crystal; symmetry; case; theory; remark; result
AlSb (F-43m) with Zn on 3.12% of the Al sites (5.4×10²⁰ cm⁻³); -; periodic array of neutral dopants, at the undoped r2SCAN+rVV10 lattice, no spin-orbit coupling; r2SCAN; not checked against measurements; distance of EF below the VB edge (undoped host, equal number of holes, jellium countercharge) 0.174 eV
surface decomposition of CH3N(CH3)CH2C(CH3)O* to CH3CCH2N(CH3)CH3* + O* on the Al termination of NiAl(100); -; -; harmonic transition-state theory on optB88-vdW//rev-vdW-DF2; the same calculation in rev-vdW-DF2 missed its lab check on barriers; "log₁₀ of the forward rate constant kf (s⁻¹) at 200 °C 6.4; log₁₀ of the forward rate constant kf (s⁻¹) at 300 °C 7.6; log₁₀ of the forward rate constant kf (s⁻¹) at 400 °C 8.5; log10(k_rev/s⁻¹) at 300 °C, per site at unit coverages -3.1; log10 of the reactive sticking probability at 300 °C 0.0"
adsorbed Al(CH3)2Cl splitting into adsorbed Al(CH3)Cl and adsorbed CH3 on the Al-terminated (100) facet of RuAl, precovered with 6.5 CH3 nm⁻²; -; slab area 1.07 × 10⁻¹⁴ cm² per cell; r2SCAN+rVV10//rev-vdW-DF2; "the same calculation in rev-vdW-DF2 missed its lab check on clean surfaces' barriers; an adsorbed state may be short-lived; the saddle has no imaginary mode on a rigid slab; the layer rearranges into a higher form than its reference, and a lower one may exist"; activation barrier relative to the adsorbed reactant 1.23 eV
Pt(CH2CHCH2)2* dissociation into Pt(CH2CHCH2)* and CH2CHCH2* on Pt(111); -; -; harmonic transition-state theory on rev-vdW-DF2; this method missed its lab check on barriers; "log₁₀ of the forward rate constant kf (s⁻¹) at 200 °C 8.1; log₁₀ of the forward rate constant kf (s⁻¹) at 300 °C 9.0; log₁₀ of the forward rate constant kf (s⁻¹) at 400 °C 9.7; log10(k_rev/s⁻¹) at 300 °C, per site at unit coverages 6.6; log10 of the reactive sticking probability at 300 °C 0.0"
β-Si3N4(0001) with NH2 and NH coverages of 6.0 and 6.0 nm⁻²; -; band of the scissor of NH2 bonded to Si (one mode per cell) at the reacting site after the step N-HfCl3* + N2H4 → N-HfCl2(NHNH2)* + HCl (earlier: HfCl4 binds at N-H and loses Cl as HCl), computational cell 1.5 nm² in area; r2SCAN+rVV10; "such values missed their lab check in r2SCAN+rVV10; the product may have lower forms"; "harmonic normal-mode frequency 1575 1/cm; harmonic vibrational frequency upon H-to-D isotopic substitution 1183 1/cm"
γ-InSe (R3m) with 2 % of the Se atoms substituted by As, i.e. 3.4×10²⁰ As per cm³; -; bulk layered material, dopants in the neutral charge state, periodically repeated, on the site beside 3 In below the midplane of its layer (along z), pristine-host r2SCAN+rVV10 cell, 3m point symmetry, without SOC; r2SCAN on r2SCAN+rVV10 geometries; "the same calculation in HSE06 missed its lab check; another form is close in energy, and other methods may prefer it"; "m*_opt (holes) 0.495 m₀; bare free-carrier plasmon energy 0.972 eV"
diamond cubic Si; -; calcium interstitial, charge 0, spin 1, about C3v symmetry, nucleus: Si with 4 Si at 2.36 Å, 7.07 Å from the atom with the most spin, mean of 6 alike; HSE06; probably depends on the cell's size; "spin density integrated over the atom's Voronoi cell 0.005 electrons; s-orbital spin population in the atom's PAW sphere 0.002 electrons; p-orbital spin population in the atom's PAW sphere -0.001 electrons"
β-Ga2O3; C2/m; Al on Ga's site next to Li on Ga's site, charge -1, spin 1/2, on the Ga site with 4 O at a mean 1.84 Å and the Ga site with 6 O at a mean 2.00 Å, about C1 symmetry, nucleus: O with 2 Ga at 2.01 Å and 1 Li at 2.05 Å, with the most spin; PBEsol on HSE06 geometries; -; "Fermi contact hyperfine coupling a_iso of ¹⁷O -22.0 MHz; anisotropic ¹⁷O hyperfine coupling constant b (A∥ = a + 2b) -89.8 MHz; ¹⁷O NQCC -8.01 MHz; spin density integrated over the atom's Voronoi cell 0.623 electrons"
bare amorphous Al2O3; -; reaction Al* + CH3OH(g) → Al(OCH3)* + H* (on O) at a top Al atom (originally bonded to 3 O), 1.11 nm² cell; r2SCAN+rVV10; "not checked against measurements; one patch of a glass that a learned potential made"; reaction energy of the ligand's uptake -2.54 eV
cubic ordered In0.75Al0.25As; P-43m, #215; bismuth-for-aluminum substitution, atomically ordered alloy, each species in equilibrium with its pure elemental phase; HSE06; not checked against measurements; "defect formation energy at mid-gap 2.32 eV; thermodynamically stable charge state at EF = E_VBM + Eg/2 1 e; formation energy in the +2 charge state with the Fermi level at the valence band maximum 1.55 eV; formation energy in the +1 charge state with the Fermi level at the valence band maximum 1.80 eV; formation energy in the 0 charge state with the Fermi level at the valence band maximum 2.50 eV"
amorphous In-Ga-Zn oxide (In:Ga:Zn = 2:3:1); -; "O atom (neighbours Ga at 1.82 Å (which has 4 O), In at 2.05 Å (5 O), In at 2.15 Å (6 O); 1.91 Å from the defect) at an O vacancy (charge +2; the missing O was bonded to 2 In, 1 Ga and 1 Zn; nearest metals In at 2.3 Å, In at 2.6 Å, Zn at 2.7 Å, Ga at 2.7 Å and In at 3.4 Å)"; HSE06 on r2SCAN geometries; "such values missed their lab check; a learned potential made the glass"; "C_Q (e²qQ/h) of ¹⁷O 6.11 MHz; EFG asymmetry parameter η 0.32"
ZB InP; -; nitrogen–vacancy complex (N(P)–Vac(In)), charge -2, spin 1/2, about Cs symmetry, nucleus: In with 4 P at 2.53 to 2.60 Å, 6.37 Å from the atom with the most spin, mean of 2 alike; PBEsol on HSE06 geometries; the isotropic part lacks core polarization; "A_iso(¹¹⁵In) 35.7 MHz; axial hyperfine parameter b for indium-115 (with A∥ = a + 2b) 5.17 MHz"
HfZrO4; Pc; Si on Hf's site next to a vacancy of O, polar orthorhombic phase, Hf and Zr in alternate (001) planes, charge -1, spin 1/2, on the O site with 2 Hf and 1 Zr at a mean 2.11 Å, about C1 symmetry, nucleus: Si with 2 O at 1.72 to 1.73 Å, part of the defect and with the most spin; HSE06; -; "spin density integrated over the atom's Voronoi cell 0.470 electrons; s-orbital spin population in the atom's PAW sphere 0.067 electrons; p-orbital spin population in the atom's PAW sphere 0.155 electrons; integrated d spin density inside the atomic PAW sphere 0.003 electrons"
[Hf(C5H7NO4)(OH)2(H2O)2](aq); -; "distorted pentagonal bipyramidal, singlet, ligand bound by 1 amine N and 2 carboxyl O; ligand, in any protonation state: L-glutamate"; B3LYP-D4/C-PCM with no outer waters; -; length of the longest hafnium–water bond 2.370 Å
amorphous SiBCN (hydrogen content 8 at.%, cell composition Si28B24N54C8H10); -; reaction B-C + HBr → B-Br + H-C of one molecule with one B-C bond, at one 1.65 Å bond picked as typical, with the attacked B bonded to 2 N and 1 C, and the leaving C to 3 B and 1 Si at angles of 103°, 113° and 117° to the bond, in the product; r2SCAN+rVV10; "the glass is a bond-switching model; the molecule splits at another bond first"; "net Bader charge of the boron atom under attack 2.10 e; Bader effective charge of the departing C atom -2.01 e; q_Bader(Br of the molecule) -0.62 e; QTAIM charge of the transferred H atom -0.07 e"
tetragonal TiTaN2; I41/amd, #141; added Ge atom, ordered alloy, kick-out configuration on the N site; r2SCAN; -; "q_Bader(Ge) -0.59 e; Ge site moment, m(Ge) 0 μB; defect relaxation volume 26.4 Å^3; minimum Ge-N distance 1.82 Å"